bare CoSi$_{2}$(111) slab whose topmost trilayer is Si–Co–Si, Cl atom (bonded to Si and Co of the surface) of reacted PCl3 (split into P (on Co and Si), 2 × Cl (on Si) and Cl (on Co and Si)), coverage 0.91 × 10¹⁴ cm⁻² by r2SCAN+rVV10 (remark: other products may be lower) => d(Cl–Si_surf) 2.15 angstrom, d(Cl–Co_surf) 2.41 angstrom, height above the topmost non-hydrogen atom of the adsorbate-free surface 1.7 angstrom